SiCl₃F(a) → SiCl₃(a) + F(a) on the Si-terminated (110) face of Mo₅Si₃ by rev-vdW-DF2 -> F-Si distance in the transition state (breaking bond) 1.71 Å, magnitude of the transition state's imaginary frequency (rigid slab) 75 cm-1, net Bader charge on the adsorbate in the transition state -0.35 e, zero-point correction to the forward barrier -0.03 eV
SiH₂F(ads) → SiH₂(ads) + F(ads) on NiSi(111) with mixed Ni/Si termination by rev-vdW-DF2 -> F-Si distance in the transition state (breaking bond) 2.46 Å, magnitude of the transition state's imaginary frequency (rigid slab) 138 cm-1, net Bader charge on the adsorbate in the transition state -0.42 e, zero-point correction to the forward barrier -0.05 eV
the reaction SiCl3F* → SiCl3* + F* on Si-terminated Mo3Si(110) by rev-vdW-DF2 (remark: DFT didn't follow the whole path) -> F-Si distance in the transition state (breaking bond) 1.64 Å, magnitude of the transition state's imaginary frequency (rigid slab) 84 cm-1, net Bader charge on the adsorbate in the transition state -0.31 e, zero-point correction to the forward barrier -0.03 eV
surface reaction SiHF₂* → SiHF* + F* on the Si-terminated IrSi(011) surface (axes b < a < c) by rev-vdW-DF2 (remark: the saddle has no imaginary mode on a rigid slab; the barrier may be far too high, as the path may not begin at the reactant's lowest pose) -> F-Si distance in the transition state (breaking bond) 1.91 Å, net Bader charge on the adsorbate in the transition state 0.08 e, zero-point correction to the forward barrier 0.01 eV
the reaction SiCl2F* → SiCl2* + F* on Si-terminated MnP-type RhSi(011) (axes b < a < c) by rev-vdW-DF2 -> F-Si distance in the transition state (breaking bond) 2.04 Å, magnitude of the transition state's imaginary frequency (rigid slab) 166 cm-1, net Bader charge on the adsorbate in the transition state -0.30 e, zero-point correction to the forward barrier -0.03 eV
SiFI₂(a) → SiI₂(a) + F(a) on the Si-terminated (10-12) face of TaSi₂ by rev-vdW-DF2 -> F-Si distance in the transition state (breaking bond) 2.16 Å, magnitude of the transition state's imaginary frequency (rigid slab) 146 cm-1, net Bader charge on the adsorbate in the transition state -0.84 e, zero-point correction to the forward barrier -0.03 eV
bond scission in adsorbed SiH₃F yielding SiH₃* + F* on the Si/Ti-terminated (131) plane of the C54 polymorph of TiSi₂ (Miller indices for a < b < c) by rev-vdW-DF2 -> F-Si distance in the transition state (breaking bond) 2.21 Å, magnitude of the transition state's imaginary frequency (rigid slab) 162 cm-1, net Bader charge on the adsorbate in the transition state -0.86 e, zero-point correction to the forward barrier -0.04 eV